With AMSET without the carriers' screening of phonons (r²SCAN's bands fitted to HSE06's, with spin-orbit coupling), we obtain for SrGa2As2 [P2/m, #10] a ratio of POP to total scattering rate for electrons in the pristine crystal at T = 600 K of 95 %, an AMSET n-type PF_best/PF_worst at 600 K and the optimal doping for the best axis of 4.9, an AMSET-calculated best-axis power factor (PF) at 600 K, maximized over electron concentration of 45.2 μW/(cm K²), a σ (AMSET, ne = 10¹⁹ cm⁻³, T = 600 K) of 203 S/cm and an electron drift mobility μ computed using AMSET at a carrier density of 10¹⁹ cm⁻³ and 600 K of 127 cm²/(V s).

With r²SCAN with the gap of HSE06, with independent particles, we obtain for Sr2InTaO6 [P21/c, #14] a max. principal RI (λ = 633 nm) of 2.01.

With AMSET without the carriers' screening of phonons (r²SCAN's bands fitted to HSE06's, with spin-orbit coupling), we obtain for AgZn2InS4 [I-4] (temperature: 900, bands: hse06, carriers: holes, doping: 19) a Seebeck coefficient calculated with AMSET at 900 K and a hole concentration of 10¹⁹ cm⁻³ of 556 uV/K, a maximum p-type power factor at 900 K from AMSET of 14.2 μW/(cm K²), an AMSET best-axis power factor S²σ at optimal hole doping at 900 K of 15.0 μW/(cm K²), a p-type power factor anisotropy at 900 K (AMSET, best-axis peak over worst-axis value at the same doping) of 1.2 and a peak p-type ZT at 900 K with an assumed lattice thermal conductivity of 0.87.

Calculations on wolframite-type manganese molybdate [P2/c, #13] with r²SCAN+U+rVV10 yield a site magnetic moment (max.) of 4.09 μ_B, a saturation magnetic polarisation Js of 0.00 T and a ferromagnetic stabilization energy relative to the lowest competing magnetic order of -7 meV per magnetic atom.

Calculations on Tl3TaO4 [P63, #173] with r²SCANh yield a total (electronic + ionic) dielectric constant of 8.9.

Calculations on Na2CuO2 [Cmc21, #36] with DFT (r2SCAN) yield an atomic volume of 12.1 Å^3/atom.

Calculations on CaTi2SnO6 [Pmm2, #25] with hybrid DFT (HSE06) yield a formation energy of -2.82 eV per atom.

With hybrid DFT (HSE06), we obtain for sodium germanate [Cmc21, #36] a theoretical Eg^dir of 5.16 eV and a theoretical Eg^SOC of 4.92 eV.